Calculated properties

We ran HSE06 on tetragonal Ga2Zn2Y (I4/mmm) (under 1.5 GPa) (remark: without LO-TO splitting) and found that its top optical phonon is 266 cm⁻¹.
We ran PET-MAD-S 1.6+D3(BJ) (machine-learned potential) on hexagonal LuFrS2 (P63/mmc) and found that its bulk modulus is 47 GPa.
We ran r2SCAN on monoclinic Sn2CaK2S4 (C2/m) ((100) biaxial strain, ε = +2.4%) and found that its lowest optical phonon at the zone centre (negative if imaginary) is 32.76 cm⁻¹.
We ran r2SCAN on tetragonal Ag2RuZr (P4/mmm) and found that its density of states within about 0.2 eV of the Fermi level is 0.143 states/eV per atom, its Drude plasma energy (mean over directions) is 2.514 eV, its Drude plasma energy (in the basal plane) is 2.397 eV, its Drude plasma energy (along c) is 2.733 eV, its resistivity times mean free path, ρλ (mean over directions) is 47.04 10⁻¹⁶ Ω m² and its resistivity times mean free path, ρλ (in the basal plane) is 55.08 10⁻¹⁶ Ω m².
We ran r2SCAN+SOC on BaIrAs2 (R-3m) and found that its density of states within about 0.2 eV of the Fermi level is 0.472 states/eV per atom and its mean Fermi velocity is 4.493 10⁵ m/s.
When LaIrSb (P63/mmc) is calculated with r2SCAN+rVV10, the volume is 24.7 Å³ per atom.
We ran SevenNet-0 (machine-learned potential) on orthorhombic Mo3NbCN (Imm2) (remark: without LO-TO splitting) and found that its top optical phonon is 557 cm⁻¹.
We ran HSE06 on K3NaMoWO8 (P3m1) and found that its calculated band gap is 6.32 eV.
When hexagonal AlRbSi (P63/mmc) (constrained to the KAlSi lattice) is calculated with r2SCAN, the mean distance to the nearest neighbour is 2.850 Å and the mean distance from the Rb site to its 12 nearest neighbours is 3.669 Å.
When SrMn2NAs (Cmcm) is calculated with r2SCAN, the volume is 17.2 Å³ per atom.
We ran HSE06 on tetragonal ordered Mg0.25Cd0.75O (P-4m2) and found that its calculated smallest direct gap is 1.353 eV.
When YLu3Co4 (Cm) is calculated with PBEsol, the energy of formation is -0.23 eV per atom.
We ran LDA+U on tetragonal Fe2CaS4 (I4/m) and found that its calculated smallest direct gap is 1.653 eV.
When In2Al (P4/mmm) is calculated with rev-vdW-DF2, the density of states within about 0.2 eV of the Fermi level is 0.439 states/eV per atom.
We ran PBEsol on In4AsP3 (Cm) (on the lattice of In4SbP3) and found that its lowest optical phonon at the zone centre (negative if imaginary) is 49.36 cm⁻¹.
When orthorhombic GaO (Immm) is calculated with PBEsol, the calculated band gap is 1.81 eV.
When Ir4Bi4TeSe3 (R3) is calculated with PBEsol, the energy of formation is -0.24 eV per atom.
When Bi2O2Te (I4/mmm) (-0.8% biaxial strain in the (110) plane) is calculated with MACE-MPA-0 (machine-learned potential), the lowest optical phonon at the zone centre (negative if imaginary) is 36.86 cm⁻¹.
When NiAs-type CrTe (P63/mmc) is calculated with r2SCAN (remark: without LO-TO splitting), the top optical phonon is 204 cm⁻¹.
We ran PBEsol on tetragonal SnScTe (P4/nmm) (under biaxial strain of +1% in the (001) plane, other dimensions fixed) and found that its density of states within about 0.2 eV of the Fermi level is 0.525 states/eV per atom, its energy relative to the unstrained cell is 2.692 meV/atom and its mean in-plane stress, positive in tension is 1.670 GPa.
When cubic Co2Mo (Fd-3m) is calculated with HSE06, the net moment is 1.49 μB per atom.
We ran PBEsol on Ga2AlBAs4 (I-42m) (remark: without LO-TO splitting) and found that its top optical phonon is 578 cm⁻¹.
We ran HSE06 on TlSe-type In0.5Ga0.5Te and found that its calculated band gap is 0.20 eV.
When LaAgCdSb2 (P3m1) (at 2 GPa) is calculated with HSE06, the calculated smallest direct gap is 1.073 eV.